Computed values

When orthorhombic Sr4Pd3Ge (space group No. 38) is calculated with r2SCAN, the formation energy per atom is -0.6 eV atom⁻¹.
When monoclinic Ag8Zn2In (space group No. 12) is calculated with r2SCAN, the net spin moment is 0.0 μB per atom.
When hexagonal CaCuSb (space group No. 194) is calculated with HSE06, the computed electronic band gap is 0.3 eV.
When HfW2O8 (space group C2/c) is calculated with G0W0 with the Bethe-Salpeter equation (from r²SCAN), the computed optical band gap (G0W0-BSE) is 4.63 eV, the lowest zero-momentum exciton energy EX (G0W0/BSE) is 4.65 eV and the computed electron–hole binding energy counted in the optical gap E_opt is 1.06 eV.